First-principles data

Task: estimate the ωB97M-V/SMD//B3LYP-D4 result for the aqueous cleavage of the Zn-O bond of Zn(OH)(H2O)2-OZn(OH)(H2O)2 (a cluster model of an oxide of In, Ga, Zn or Sn, such as IGZO or ITO) by NH2OH (by its O) (3 further explicit waters, etchant at 1 mol/L, a path on which the metal first binds the new group) (remark: this method missed its lab check; the change with temperature is unreliable; the metal has fewer neighbors than in many solids, so may react far more easily than its film; the metal may hold too few waters; ωB97M-V's barriers on metals are below measured ones; forms with a further bridge, which can be much lower, were left out).
Answer: Δ‡G at 80 °C (greatest increase from the reactants or any preceding local minimum, counting those off the path) 42.7 kJ mol⁻¹ and log₁₀(k_TST/s⁻¹) per bond (80 °C, [etchant] = 1 M) 6.6

Task: estimate the DFT-PBEsol result for WSi2 (tungsten disilicide) [I4/mmm] (C11b structure, in tension along [101], other stresses relaxed) (remark: past the first instability in r2SCAN).
Answer: tensile stress (true) at 12.5% extension 36.4 GPa, tensile stress (true) at 15% extension 37.4 GPa and tensile stress (true) at 17.5% extension 36.5 GPa